Crystal & Space group & Case & experiment & Theory & Result \\
\hline
chromium gallium selenide (CrGaSe3) & No. 11 & spins alternating (010) planes & - & r2SCAN+rVV10 & ρ_calc 5.115 g/cm^3; mean nearest-neighbour (NN) spacing 2.423 Å \\
copper cobalt chloride (Cu2CoCl4) & No. 121 & - & - & HSE06 & ρ_calc 3.419 g/cm^3; mean nearest-neighbour (NN) spacing 2.303 Å; lattice parameter a 5.498 Å; lattice parameter c 10.53 Å; average of the 4 shortest interatomic distances from the Co site 2.284 Å \\
Ru-Co-Ni compound Ru2Co2Ni5 & No. 12 & - & - & PBEsol & ρ_calc 10.23 g/cm^3; mean nearest-neighbour (NN) spacing 2.471 Å; lattice parameter a 10.62 Å; lattice parameter b 3.529 Å; lattice parameter c 5.609 Å; angle β between the conventional lattice vectors a and c 108.8 degrees \\
HgLi2S2SnTe2 & No. 5 & - & - & r2SCAN & ρ_calc 4.899 g/cm^3; mean nearest-neighbour (NN) spacing 2.549 Å \\
Au-Zn-In compound Au8Zn2In & No. 12 & - & - & r2SCAN & ρ_calc 15.91 g/cm^3; mean nearest-neighbour (NN) spacing 2.716 Å; angle β between the conventional lattice vectors a and c 108.4 degrees \\
tungsten selenide (WSe2) & No. 166 & - & WSe2 (P63/mmc): density = 9.32 g/cm³ & r2SCAN+rVV10 & ρ_calc 9.166 g/cm^3; mean nearest-neighbour (NN) spacing 2.548 Å; lattice parameter a 3.313 Å; lattice parameter c 39.08 Å; average of the 6 shortest interatomic distances from the W site 2.549 Å \\
VWO4 & Pmc21 & - & - & r2SCAN & ρ_calc 7.141 g/cm^3; mean nearest-neighbour (NN) spacing 1.922 Å; lattice parameter a 2.879 Å; lattice parameter b 5.009 Å; lattice parameter c 9.635 Å; average of the 6 shortest interatomic distances from the W site 1.986 Å \\
As3Hg4P5 & No. 1 & - & - & HSE06 & ρ_calc 6.624 g/cm^3; mean nearest-neighbour (NN) spacing 2.349 Å; lattice parameter a 5.315 Å; lattice parameter b 5.551 Å; lattice parameter c 10.04 Å; average of the 4 shortest interatomic distances from the Hg site 2.615 Å \\
Ti-V-Mo-Ga compound TiVMoGa4 & No. 119 & - & - & r2SCAN & ρ_calc 7.416 g/cm^3; mean nearest-neighbour (NN) spacing 2.591 Å; lattice parameter a 6.379 Å; lattice parameter c 5.212 Å; average of the 4 shortest interatomic distances from the Ti site 2.704 Å \\
Al5N3P2 & No. 139 & - & - & r2SCAN & ρ_calc 3.356 g/cm^3; mean nearest-neighbour (NN) spacing 2.029 Å; lattice parameter a 3.170 Å; lattice parameter c 23.53 Å; average of the 4 shortest interatomic distances from the P site 2.296 Å \\
Nb3W5 & Im-3m & -2.4% biaxial strain in the (001) plane & - & r2SCAN & ρ_calc 15.44 g/cm^3; mean nearest-neighbour (NN) spacing 2.757 Å; shortest center-to-vertex distance in the W coordination polyhedron 2.757 Å; maximum distance from W to its first-shell neighbors 2.757 Å; (001) out-of-plane strain 2.163 % \\
Ta-Ag-Ni compound Ta2Ag9Ni & No. 123 & - & - & PBEsol & ρ_calc 11.69 g/cm^3; mean nearest-neighbour (NN) spacing 2.814 Å; lattice parameter a 4.036 Å; lattice parameter c 12.13 Å; average of the 12 shortest interatomic distances from the Ag site 2.856 Å \\